Computed values

## H-covered 2×2 InP(001) surface, reaction In(CH3)3(g) + H* → In(CH3)2* + CH4(g) (exchange with a surface group; the molecule's C atom bonds to the surface group's H atom, and the rest of the molecule stays on the surface) at a surface P atom, every dimer bearing a single H, lateral cell area of 1.39 nm²
transition-state theory on ωB97M-V//r2SCAN+rVV10 results
remark: not checked against measurements
log10 of the number of barrier crossings per second per free site from the gas at 1 Torr, 400 °C: -2.3
log10 of the number of barrier crossings per second per free site from the gas at 1 Torr, 550 °C: -1.8
log10 of the number of barrier crossings per second per free site from the gas at 1 Torr, 700 °C: -1.4
log10 k_ads→TS (k in s⁻¹) at 400 °C: 2.6
log10 k_ads→TS (k in s⁻¹) at 550 °C: 4.4
log10 k_ads→TS (k in s⁻¹) at 700 °C: 5.6

## α-cristobalite SiO₂(101) slab terminated by 4.9 single Si–OH groups per nm² of surface, etch step (*O)3SiBr + H2O(g) → (*O)2SiBr(OH) + *OH (H2O breaking the Si-O back bond), computational cell spanning 1.63 nm² in the surface plane
transition-state theory on RPBE//r2SCAN+rVV10 results
remark: r2SCAN+rVV10 missed its lab check on barriers; a lower path may exist
decadic logarithm of the barrier-crossing frequency per vacant site in s⁻¹ from the gas at 1 Torr and 25 °C: -27.7
decadic logarithm of the barrier-crossing frequency per vacant site in s⁻¹ from the gas at 1 Torr and 250 °C: -15.1
decadic logarithm of the barrier-crossing frequency per vacant site in s⁻¹ from the gas at 1 Torr and 600 °C: -8.2
log10 of the elementary-step rate constant in s⁻¹ from the adsorbed state at T = 25 °C: -21.5
log10 of the elementary-step rate constant in s⁻¹ from the adsorbed state at T = 250 °C: -7.2

## hydrogen-covered silicon (111) surface, reaction GaCl3(g) + H* → GaCl2* + HCl(g) (exchange with a surface group; the two bonds swap partners) at a surface Si atom, cell cross-section 1.15 nm² parallel to the surface
transition-state theory on r2SCAN+rVV10 results
remark: not checked against measurements
log10 of the number of barrier crossings per second per free site from the gas at 1 Torr, 400 °C: -3.5
log10 of the number of barrier crossings per second per free site from the gas at 1 Torr, 600 °C: -2.1
log10 of the number of barrier crossings per second per free site from the gas at 1 Torr, 800 °C: -1.2
log10 of the number of barrier crossings per second per free site from the gas at 1 Torr, 1000 °C: -0.6
log10 k_ads→TS (k in s⁻¹) at 400 °C: 3.5
log10 k_ads→TS (k in s⁻¹) at 600 °C: 5.7

## otherwise H-passivated Si(110) surface, reaction Ge2H6(g) → GeH3* + GeH3* (dissociative adsorption; GeH3 goes to the Si atom and GeH3 to the Ge atom) at two bonded surface atoms (bare Si and bare Ge), cell cross-section 1.25 nm² parallel to the surface
transition-state theory on HSE06-D3(BJ)//r2SCAN+rVV10 with a ωB97M-V cluster correction results
remark: r2SCAN+rVV10 missed its lab check on barriers
log10 of the number of barrier crossings per second per free site from the gas at 1 Torr, 400 °C: 0.1
log10 of the number of barrier crossings per second per free site from the gas at 1 Torr, 600 °C: 0.5
log10 of the number of barrier crossings per second per free site from the gas at 1 Torr, 800 °C: 0.8
log10 of the number of barrier crossings per second per free site from the gas at 1 Torr, 1000 °C: 1.0
log10 k_ads→TS (k in s⁻¹) at 400 °C: 7.4
log10 k_ads→TS (k in s⁻¹) at 600 °C: 8.5

## hydrogen-covered germanium (111) surface, reaction PH3(g) + H* → PH2* + H2(g) (exchange with a surface group; the two bonds swap partners) at a surface Ge atom, cell cross-section 1.25 nm² parallel to the surface
transition-state theory on HSE06-D3(BJ)//r2SCAN+rVV10 with a ωB97M-V cluster correction results
remark: not checked against measurements
log10 of the number of barrier crossings per second per free site from the gas at 1 Torr, 300 °C: -16.2
log10 of the number of barrier crossings per second per free site from the gas at 1 Torr, 400 °C: -13.3
log10 of the number of barrier crossings per second per free site from the gas at 1 Torr, 500 °C: -11.1
log10 k_ads→TS (k in s⁻¹) at 300 °C: -8.7

## 4H-SiC(000-1) with single-bilayer steps and hydrogen passivation everywhere but the reaction site, reaction SiCl2(g) + CH3* → CH2(SiHCl2)* (insertion in a surface bond) at a surface Si atom at a step's edge, H bonded to a neighbouring Si, A = 2.62 nm² per cell
transition-state theory on ωB97M-V//r2SCAN+rVV10 results
remark: not checked against measurements
log10 of the number of barrier crossings per second per free site from the gas at 1 Torr, 1100 °C: -4.8
log10 of the number of barrier crossings per second per free site from the gas at 1 Torr, 1350 °C: -3.7
log10 of the number of barrier crossings per second per free site from the gas at 1 Torr, 1600 °C: -2.9
log10 k_ads→TS (k in s⁻¹) at 1100 °C: 4.2
log10 k_ads→TS (k in s⁻¹) at 1350 °C: 5.5
log10 k_ads→TS (k in s⁻¹) at 1600 °C: 6.5

## fluorinated (-111) facet of m-HfO₂ carrying 18.3 F per square nanometre, etch step *HfF4 + HF(g) → *HfF4-F + H (on 1 O) (HF splitting its H-F bond), Hf site with initial d(Hf–O) = 1.96, 1.98, 2.22 Å and d(Hf–F) = 2.01, 2.05, 2.14, 2.34 Å, 1.31 nm² supercell
transition-state theory on rev-vdW-DF2//r2SCAN+rVV10 results
remark: not checked against measurements; the surface is metastable, as it has a lower form
common logarithm of the reaction frequency per free site in s⁻¹ at 25 °C, gas supplied at 1 Torr: -9.8
common logarithm of the reaction frequency per free site in s⁻¹ at 250 °C, gas supplied at 1 Torr: -4.7
common logarithm of the reaction frequency per free site in s⁻¹ at 600 °C, gas supplied at 1 Torr: -2.0
log10 k_ads→TS (s⁻¹) at 25 °C, adsorbed state as reactant: -9.0
log10 k_ads→TS (s⁻¹) at 250 °C, adsorbed state as reactant: 0.3
log10 k_ads→TS (s⁻¹) at 600 °C, adsorbed state as reactant: 5.3

## β-Si₃N₄(0001) surface with 6.0 NH₂ and 6.0 NH groups per nm², etch step (*N)2(*NH)SiF + HF(g) → (*N)(*NH)SiF2 + *NH (HF breaking the Si-N back bond (to *N), with a neighbouring group of the surface as the proton's relay), simulation cell with a 1.50 nm² cross-section parallel to the surface
transition-state theory on ωB97M-V//r2SCAN+rVV10 results
remark: r2SCAN+rVV10 missed its lab check on barriers
common logarithm of the reaction frequency per free site in s⁻¹ at 250 °C, gas supplied at 1 Torr: -13.1
common logarithm of the reaction frequency per free site in s⁻¹ at 600 °C, gas supplied at 1 Torr: -6.9
log10 k_ads→TS (s⁻¹) at 25 °C, adsorbed state as reactant: -25.5
log10 k_ads→TS (s⁻¹) at 250 °C, adsorbed state as reactant: -9.2
log10 k_ads→TS (s⁻¹) at 600 °C, adsorbed state as reactant: -0.5